[TM] orthorhombic La2Co5B4 (Fmmm), Rh atom occupying a Co lattice site (Rh_Co) (site 2 of 3), substituted fraction x = 1/15: N(E) within ~0.4 eV of EF = 0.461 states/eV per atom
[DFT-LDA] monoclinic Sc2CoSiGe (C2/m): N(E) within ~0.4 eV of EF = 0.666 states/eV per atom
[r2SCAN+rVV10] orthorhombic Ti3Mo13 (Amm2), Hf atom occupying a Ti lattice site (Hf_Ti) (next to 12 Mo and 2 Ti), substituted fraction x = 1/6: N(E) within ~0.4 eV of EF = 0.595 states/eV per atom
[HSE06+D3(BJ)] 2H-niobium disulfide, Se atom occupying a Nb lattice site (Se_Nb), substituted fraction x = 1/8 (remark: doubtful: the cells may differ in a second way, such as a distortion that only some of them made, so their differences needn't come from the stated change): N(E) within ~0.4 eV of EF = 0.378 states/eV per atom
[WC] hexagonal Pt2Sn3 (P6_3/mmc), Cu atom occupying a Pt lattice site (Cu_Pt), with 25% copper: N(E) within ~0.4 eV of EF = 0.340 states/eV per atom
[r2SCAN+rVV10] cubic NbCo4Ag (F-43m): N(E) within ~0.4 eV of EF = 0.973 states/eV per atom, spin polarisation near the Fermi level = -49.52 %, maximum local spin moment = 1.758 Bohr magnetons
[rVV10] Zr2WMoS8 (Pm): N(E) within ~0.4 eV of EF = 0.602 states/eV per atom
[hybrid DFT (HSE06)] orthorhombic La3Pt4Ga4 (Immm): N(E) within ~0.4 eV of EF = 0.548 states/eV per atom
[DFT (r2SCAN)] rhombohedral PdRhSe3 (R-3), Nb atom occupying a Rh lattice site (Nb_Rh), substituted fraction x = 1/6: N(E) within ~0.4 eV of EF = 0.534 states/eV per atom
[hybrid DFT (HSE06)] hexagonal tantalum nitride (P-62m), Ce atom occupying a Ta lattice site (Ce_Ta) (3-fold site), substituted fraction x = 1/18: N(E) within ~0.4 eV of EF = 0.076 states/eV per atom
[PBEsol+SOC] hexagonal SrCuBi (P-6m2), Te atom occupying a Bi lattice site (Te_Bi), substituted fraction x = 1/8: N(E) within ~0.4 eV of EF = 0.311 states/eV per atom
[DFT (r2SCAN)] CaLa2InO (P2/m), Al substituting for In, 1 in 6: N(E) within ~0.4 eV of EF = 0.545 states/eV per atom
[DFT-LDA] rhombohedral MoSiC2 (R3m) (remark: doubtful: the average over energy may be far from the value at the Fermi level itself, and can even change the other way): N(E) within ~0.4 eV of EF = 0.498 states/eV per atom
[hybrid DFT (HSE06)] Hf4Co7Ge6 (Im-3m), Cd substituting for Ge, 16.7% Cd: N(E) within ~0.4 eV of EF = 0.329 states/eV per atom
[HISS] Ti3C2Si (P63/mmc), Ba substituting for Ti (6-fold site), 1 in 24: N(E) within ~0.4 eV of EF = 0.251 states/eV per atom
[DFT-LDA] triclinic La6As2P3S (P-1), C atom occupying a P lattice site (C_P) (site 2 of 2), substituted fraction x = 1/9: N(E) within ~0.4 eV of EF = 0.193 states/eV per atom
[DFT (r2SCAN)] tetragonal Ca2PtZn3Ga4 (P-4m2), Zr atom occupying a Ca lattice site (Zr_Ca), substituted fraction x = 1/8: N(E) within ~0.4 eV of EF = 0.381 states/eV per atom
[DFT (r2SCAN)] monoclinic Mg2RuCoSb2 (C2/c), neutral antisite Mg on the Co sublattice (Mg_Co), calculated in a cell of 24 atoms: N(E) within ~0.4 eV of EF = 0.478 states/eV per atom, spin polarisation near the Fermi level = -0.13 %, total spin magnetic moment of the cell = 2.118 Bohr magnetons, maximum local spin moment = 1.003 Bohr magnetons
[rev-vdW-DF2] hexagonal Sc3Rh2In3 (P-62m): N(E) within ~0.4 eV of EF = 0.636 states/eV per atom
[hybrid DFT (HSE06)] cubic IrSn2 (Fm-3m), Pt atom occupying an Ir lattice site (Pt_Ir), substituted fraction x = 1/8: N(E) within ~0.4 eV of EF = 0.334 states/eV per atom
[DFT (r2SCAN)] Rb3PtO4 (I4/mmm): N(E) within ~0.4 eV of EF = 0.953 states/eV per atom
[r2SCAN+rVV10] rhombohedral ferric oxide (R-3c), F atom occupying an O lattice site (F_O), with 4.17% fluorine: N(E) within ~0.4 eV of EF = 0.285 states/eV per atom, spin polarisation near the Fermi level = -90.45 %, maximum local spin moment = 4.056 Bohr magnetons
[PBEsol+SOC] tetragonal CeIrIn5 (P4/mmm): N(E) within ~0.4 eV of EF = 1.093 states/eV per atom, maximum local spin moment = 0.515 Bohr magnetons, maximum magnitude of the site-projected orbital moment = 0.368 Bohr magnetons
[DFT (PBEsol)] monoclinic Sc2Pb3Ge (Pm): N(E) within ~0.4 eV of EF = 0.593 states/eV per atom, G_Hill = 32.14 GPa, polycrystalline Young's modulus (Hill) = 83.09 GPa, alloy formation enthalpy from the Cmcm parent compounds ScGe2 and ScPb2 = 63.83 meV/atom, ν (Hill average) = 0.293, longitudinal sound velocity vl (polycrystalline) = 3.434 km/s
[rMS-RPBEl] monoclinic In4Se3S2 (C2/m), Ge atom occupying an In lattice site (Ge_In) (next to 3 S and 3 Se), substituted fraction x = 1/12: N(E) within ~0.4 eV of EF = 0.223 states/eV per atom
[DFT (r2SCAN)] orthorhombic Co2NiCuAl4 (Pmm2), Rh atom occupying a Co lattice site (Rh_Co) (site 1 of 2), substituted fraction x = 1/8: N(E) within ~0.4 eV of EF = 0.370 states/eV per atom
[r2SCAN+rVV10] orthorhombic Mg2LaPd (Cmcm), Cd atom occupying a Mg lattice site (Cd_Mg), substituted fraction x = 1/12: N(E) within ~0.4 eV of EF = 0.528 states/eV per atom
[optB88-vdW] monoclinic Ta4NbMo2C7 (Cm): N(E) within ~0.4 eV of EF = 0.406 states/eV per atom
[N12] tetragonal WRuNi2 (P4/mmm), Ir atom occupying a Ru lattice site (Ir_Ru), substituted fraction x = 1/8: N(E) within ~0.4 eV of EF = 0.749 states/eV per atom
[hybrid DFT (HSE06)] rhombohedral Pd3SbO8 (R-3m), neutral interstitial O (O_i), calculated in a cell of 24 atoms: N(E) within ~0.4 eV of EF = 0.219 states/eV per atom
[DFT (r2SCAN)] orthorhombic LaY3As4 (Cmmm), neutral As monovacancy (V_As) (next to 2 La and 4 Y), calculated in a cell of 48 atoms: N(E) within ~0.4 eV of EF = 0.167 states/eV per atom
[DFT-LDA] cubic YIn3N4 (Pm-3m), neutral N monovacancy (V_N) (next to 6 In), calculated in a cell of 32 atoms: N(E) within ~0.4 eV of EF = 0.130 states/eV per atom